DFT results

Crystal, Space group, System, Theory, Remark, Result
O5Ti4, No. 87, "Se_O (5-fold site), 1-in-20 replacement", r2SCAN+D3(BJ), -, density of states within about 0.4 eV of the Fermi level 0.459 states/eV per atom
LaGa4Al, Cmcm, "(110) surface, 12.9 Å film", r2SCAN+SOC, doubtful, density of states within about 0.2 eV of the Fermi level 0.338 states/eV per atom
AlMgNbRu, No. 216, -, HISS, -, calculated band gap 1.00 eV
HfSc6Zr, No. 25, -, DFT-PBEsol, -, formation energy 0.01 eV per atom